[r²SCAN] monoclinic Al₁₃Fe₉Ge₂ in C2/m, #12: volume = 12.5 A^3/atom
[r²SCAN] monoclinic GaMg₃N₃ in C2/m, #12: volume = 12.1 A^3/atom
[r²SCAN] triclinic Sn₂Al₃F₁₇ in P-1, #2: crystal density = 3.48 g/cm³, E_hull (compound itself excluded from the hull) = 45 meV per atom, cohesive energy (E_coh) = 4.72 eV atom⁻¹
[r²SCAN] Co3Cu4 in I4/mmm (remark: the magnetic order is undecided): largest atom-resolved magnetic moment = 1.93 μB, saturation magnetization = 0.00 T, absolute value of the spin polarization at E_F = 0.00 %, FM stabilisation energy against the most favourable competing order = -1.4 meV per magnetic atom
[r²SCAN] Hf2Nb2C3 in C2/m: crystal density = 10.24 g/cm³, E_hull (compound itself excluded from the hull) = 20 meV per atom, density of states at the Fermi level = 0.30 per eV per atom
[r²SCAN+rVV10] Cs8CrO5(N3)3F in P1, (10-2) surface, no spin (remark: perhaps lowered by a distortion): surface formation energy = 0.27 J m⁻²
[HSE] perovskite MoCaO₃: calculated energy band gap = 1.32 eV
[r²SCAN] monoclinic FeCa₂N₃ in C2/c, #15: bulk modulus K = 102 GPa
[r²SCAN] monoclinic AlCoSi in P2₁/m, #11: net magnetic moment μ = 0.00 Bohr magnetons per atom
[r²SCAN] Zn2ZrGeN4 in Cm: volume = 11.9 A^3/atom
[r²SCAN+rVV10] Cu4SnTe4 in C2/m: crystal density = 6.94 g/cm³, E_hull (compound itself excluded from the hull) = 24 meV per atom, cohesive energy (E_coh) = 3.45 eV atom⁻¹, density of states at the Fermi level = 0.46 per eV per atom
[GGA-PBEsol] monoclinic MnSi₂P₄ in Cm, #8: ΔE_f = -0.28 eV atom⁻¹
[r²SCAN] orthorhombic FeN in Cmcm, #63: largest atom-resolved magnetic moment = 3.24 μB, saturation magnetization = 0.00 T
[r²SCAN] orthorhombic Sc₂B in Cmcm, #63: volume = 17.5 A^3/atom
[r²SCAN+U+rVV10] monoclinic RuNiCl₆ in C2, #5: calculated energy band gap = 0.00 eV
[r²SCAN] Mg2HfO4 in P4122, no spin: ΔE_f = -3.28 eV atom⁻¹
[derived from r²SCAN and from the RPA on formation and cohesion (on r²SCAN's orbitals)] tetragonal TaRhO₄ in I4₁md, #109: discrepancy in energy of formation between the random-phase approximation and the exchange-correlation functional = 0.08 eV atom⁻¹
[r²SCAN] BaFeSn in P-1 (remark: the magnetic order is undecided): largest atom-resolved magnetic moment = 2.97 μB, saturation magnetization = 0.34 T, absolute value of the spin polarization at E_F = 29 %
[r²SCAN] orthorhombic Co₂MnO₆H in Pmn2₁, #31: volume = 8.0 A^3/atom
[r²SCAN] Ni5Ga2P in Pbam: calculated energy band gap = 0.00 eV
[GGA-PBEsol] trigonal Rh₂MnTiSc₂ in P-3m1, #164: ΔE_f = -0.57 eV atom⁻¹
[r²SCAN+U] monoclinic Ti₂CrFeSi₂O₁₀ in C2, #5: largest atom-resolved magnetic moment = 3.52 μB, saturation magnetization = 0.00 T, FM stabilisation energy against the most favourable competing order = -81 meV per magnetic atom
[r²SCAN] Lu2MoO5 in P-1: crystal density = 8.80 g/cm³, E_hull (compound itself excluded from the hull) = 6 meV per atom, cohesive energy (E_coh) = 6.78 eV atom⁻¹
[HSE] orthorhombic Ba₃NaGe₅ in Fdd2, #43: ΔE_f = -0.46 eV atom⁻¹
[r²SCAN] MgAl2TiO6 in Pna21: calculated minimum direct band gap = 3.89 eV
[r²SCAN] monoclinic Cu₂TbAg₆K₅F₃₂(110) in P2, #3 (remark: may be polar): surface formation energy = 0.34 J m⁻²
[r²SCAN+U] monoclinic TiAgO₂ in C2/m, #12: ΔE_f = -2.43 eV atom⁻¹
[r²SCAN+U] monoclinic VNbCa₂O₆ in P2₁/c, #14: calculated minimum direct band gap = 1.18 eV
[HSE] rhombohedral SnHgLu₆O₁₂ in R3, #146: calculated energy band gap = 3.93 eV
[r²SCAN] wurtzite MgSe(10-10): ionisation energy = 6.42 eV
[r²SCAN+rVV10] triclinic VNbS₃ in P-1, #2: crystal density = 4.60 g/cm³, E_hull (compound itself excluded from the hull) = 5 meV per atom, cohesive energy (E_coh) = 5.55 eV atom⁻¹, density of states at the Fermi level = 0.11 per eV per atom
[PET-MAD, harmonic, on a structure that the potential relaxed and DFT didn't] orthorhombic HfZn₂O₄ in Pnnm, #58: lowest zone-center optical phonon frequency (MLIP, imaginary shown as negative) = 40 cm⁻¹, highest zone-centre mode wavenumber from an ML force field neglecting LO/TO splitting = 729 cm⁻¹, MLIP-predicted frequency of the softest cell-doubling mode (negative for an unstable mode) = 26 cm⁻¹, most negative phonon frequency (MLIP, 0 if no imaginary modes) = 0 cm⁻¹, highest phonon frequency from a machine-learned interatomic potential = 749 cm⁻¹, first moment of the normalised phonon DOS from a machine-learned potential = 333 cm⁻¹